First-principles data

Compound & Symmetry & System & Theory & Remark & Result \\
\hline
uranium iron sulfide UFeS3 & Cmcm, orthorhombic & +2.4% uniaxial deformation along [001] & DFT-HSE06 & doubtful: it relaxed to a cell whose proportions differ from the given one's by over 8% & volume per atom 19.7 Å3/atom \\
tetragonal Sc$_2$AsBi & P4/mmm, tetragonal & - & DFT-HSE06 & - & density of states within about 0.2 eV of the Fermi energy 0.081 states/eV per atom \\
CoPO & P213 & - & DFT-HSE06 & - & calculated min. direct gap 3.264 eV \\
orthorhombic RhNiCu$_2$Al$_4$ intermetallic & Imm2, orthorhombic & - & optPBE-vdW & - & density of states within about 0.4 eV of the Fermi energy 0.311 states/eV per atom \\
cubic Co$_3$Ga intermetallic & Pm$\bar{3}$m, cubic & -2% (001) biaxial strain & DFT-PBEsol & - & theoretical density 9.352 g/cm^3; mean nearest-neighbor separation 2.449 angstrom; minimum first-shell distance around Ga 2.449 angstrom; longest Ga–X distance (X = first-shell neighbor) 2.516 angstrom; relative change in the (001) interplanar spacing 3.264 % \\
trigonal V$_2$C (vanadium hemicarbide) & P$\bar{3}$m1, trigonal & - & DFT-r2SCAN & - & density of states within about 0.2 eV of the Fermi energy 0.418 states/eV per atom \\
cubic perovskite rubidium calcium hydride & - & (001) plane strained biaxially by +2.4%, remaining dimensions unchanged & DFT-PBEsol & - & electron band mass 0.49 m0 \\
rhombohedral Ga$_5$N$_4$Sb & R3m, rhombohedral & - & GFN1-xTB (tight binding) & - & volume per atom 14.9 Å3/atom \\
rhombohedral copper nickel molybdenum oxide Cu$_2$NiMoO$_6$ & R3, rhombohedral & cell parameters taken from Mn$_2$NiMoO$_6$ & DFT-PBEsol & - & density of states within about 0.2 eV of the Fermi energy 0.571 states/eV per atom; spin polarization around the Fermi energy -15.71 % \\
monoclinic In$_2$Ga$_3$P$_4$Sb & Cm, monoclinic & under uniaxial strain of +2.4% in the [010] direction & DFT-r2SCAN & - & volume per atom 24.2 Å3/atom \\
trigonal IrPt$_4$Ag$_3$ intermetallic & P3m1, trigonal & - & DFT-PBEsol & doubtful & maximum spin magnetic moment on a single atom 0.118 μB \\
SrHfPb2O6 & F-43m & - & GAM & - & electron band mass 0.37 m0 \\
As2Sb2Se3Te3 & Pm & - & DFT-PBEsol & - & volume per atom 26.2 Å3/atom \\
tetragonal CBrN & I4mm, tetragonal & at a pressure of 4 GPa & PET-OMAD-S+D3(BJ) (machine-learned potential) & - & min. optical phonon freq. at Γ (imag. as negative) 188.5 cm^-1 \\
cubic Mn$_4$Co$_8$ZnIn$_3$ intermetallic & Pm$\bar{3}$m, cubic & (110) plane strained biaxially by +1%, remaining dimensions unchanged & DFT-PBEsol & - & mean nearest-neighbor separation 2.480 angstrom; minimum first-shell distance around Mn 2.491 angstrom; longest Mn–X distance (X = first-shell neighbor) 2.938 angstrom \\
tetragonal Hf$_4$Ru$_5$Li intermetallic & P4/mmm, tetragonal & - & DFT-PBEsol & - & elastic stiffness c44 51.97 GPa; Poisson's ratio (Voigt–Reuss–Hill average) 0.318; polycrystalline longitudinal elastic wave velocity v$_l$ 4.729 km/s; transverse wave speed c$_T$ in a polycrystalline solid 2.442 km/s; Debye characteristic temperature from elastic data 324.9 K \\